Calculations on LiIn$_{2}$AsS$_{2}$ (space group I-4m2, #119) with AMSET (on r²SCAN's bands) yield a μ$_{n}$ in the cell of 353.6 cm2/V·s and a hole mobility in the cell of 40.0 cm2/V·s. Calculations on Ti2SnO6 (space group P-31m) with AMSET (on r²SCAN+U's bands) yield a μ$_{n}$ in the cell of 55.6 cm2/V·s and a hole mobility in the cell of 25.9 cm2/V·s. With AMSET (on r²SCAN's bands), we obtain for Ti2Sn3O10 (space group Cmm2) (remark: without piezoelectric scattering) a μ$_{n}$ in the cell of 7.8 cm2/V·s and a hole mobility in the cell of 7.0 cm2/V·s. With AMSET (on r²SCAN's bands), we obtain for chalcopyrite BeGeP$_{2}$ a μ$_{n}$ in the cell of 727.5 cm2/V·s and a hole mobility in the cell of 461.3 cm2/V·s. With AMSET (on r²SCAN's bands), we obtain for SrZnAsF (space group P4/nmm, #129) a μ$_{n}$ in the cell of 93.6 cm2/V·s and a hole mobility in the cell of 24.5 cm2/V·s. Calculations on Er2O2S (space group P-3m1) with AMSET (on r²SCAN's bands) yield a μ$_{n}$ in the cell of 46.5 cm2/V·s and a hole mobility in the cell of 20.9 cm2/V·s. With AMSET (on r²SCAN's bands), we obtain for Ge$_{4}$Se$_{3}$S (space group P-1, #2) a μ$_{n}$ in the cell of 208.1 cm2/V·s and a hole mobility in the cell of 31.0 cm2/V·s. With AMSET (on r²SCAN's bands), we obtain for Ca2CuZn2P3 (space group P63/mmc) a μ$_{n}$ in the cell of 92.4 cm2/V·s and a hole mobility in the cell of 165.2 cm2/V·s. With AMSET (on r²SCAN's bands), we obtain for CdZn$_{4}$Se$_{4}$S (space group Imm2, #44) a μ$_{n}$ in the cell of 398.2 cm2/V·s and a hole mobility in the cell of 36.5 cm2/V·s. Calculations on Mg$_{2}$Cd$_{2}$Te$_{3}$Se (space group Cm, #8) (light: lamp, lifetime: 1, gap: HSE06, bands: semilocal) with AMSET (on r²SCAN's bands) yield a μ$_{n}$ in the cell of 288.3 cm2/V·s and a hole mobility in the cell of 64.4 cm2/V·s. With AMSET (on r²SCAN's bands), we obtain for antimonselite (Sb$_{2}$Se$_{3}$) a μ$_{n}$ in the cell of 46.9 cm2/V·s and a hole mobility in the cell of 12.0 cm2/V·s. With AMSET (on r²SCAN's bands), we obtain for orthorhombic SiAs2 (space group Pbam) a μ$_{n}$ in the cell of 905.6 cm2/V·s and a hole mobility in the cell of 397.9 cm2/V·s. With AMSET (on r²SCAN's bands), we obtain for Cs4SiS4 (space group P42/nmc) a μ$_{n}$ in the cell of 7.9 cm2/V·s and a hole mobility in the cell of 1.2 cm2/V·s. Calculations on Ba$_{3}$MoN$_{4}$ (space group Pbca, #61) with AMSET (on r²SCAN's bands) yield a μ$_{n}$ in the cell of 9.9 cm2/V·s and a hole mobility in the cell of 0.5 cm2/V·s. Calculations on stannite Cu$_{2}$CdSiTe$_{4}$ (space group I-42m, #121) with AMSET (on r²SCAN's bands) yield a μ$_{n}$ in the cell of 805.5 cm2/V·s and a hole mobility in the cell of 162.7 cm2/V·s. Calculations on ScIn$_{3}$S$_{6}$ (space group R3, #146) with AMSET (on r²SCAN's bands) yield a μ$_{n}$ in the cell of 63.8 cm2/V·s and a hole mobility in the cell of 12.8 cm2/V·s. With AMSET (on r²SCAN's bands), we obtain for Er$_{2}$S$_{3}$ (space group Pnma, #62) a μ$_{n}$ in the cell of 59.9 cm2/V·s and a hole mobility in the cell of 26.7 cm2/V·s. Calculations on Tl$_{4}$GeS$_{4}$ (space group Cc, #9) with AMSET (on r²SCAN's bands) (remark: without piezoelectric scattering) yield a μ$_{n}$ in the cell of 5.4 cm2/V·s and a hole mobility in the cell of 2.2 cm2/V·s. Calculations on GeP$_{2}$S$_{6}$ (space group R3, #146) with AMSET (on r²SCAN's bands) yield a μ$_{n}$ in the cell of 59.8 cm2/V·s and a hole mobility in the cell of 7.0 cm2/V·s. Calculations on Ba$_{3}$Y$_{2}$O$_{6}$ (space group I4/mmm, #139) with AMSET (on r²SCAN's bands) yield a μ$_{n}$ in the cell of 4.4 cm2/V·s and a hole mobility in the cell of 3.2 cm2/V·s. Calculations on Pt$_{2}$SeS (space group P-4m2, #115) with AMSET (on r²SCAN's bands) yield a μ$_{n}$ in the cell of 77.1 cm2/V·s and a hole mobility in the cell of 113.0 cm2/V·s. Calculations on MgHgSn$_{2}$P$_{4}$ (space group I-4, #82) with AMSET (on r²SCAN's bands) yield a μ$_{n}$ in the cell of 1351.8 cm2/V·s and a hole mobility in the cell of 72.7 cm2/V·s. With AMSET (on r²SCAN's bands), we obtain for LiSi$_{2}$N$_{3}$ (space group Cmc2$_{1}$, #36) a μ$_{n}$ in the cell of 157.0 cm2/V·s and a hole mobility in the cell of 32.3 cm2/V·s. Calculations on Sm$_{2}$PdO$_{4}$ (space group P2$_{1}$/c, #14) (light: 405, lifetime: 1, gap: HSE06, bands: semilocal) with AMSET (on r²SCAN's bands) yield a μ$_{n}$ in the cell of 6.2 cm2/V·s and a hole mobility in the cell of 3.9 cm2/V·s.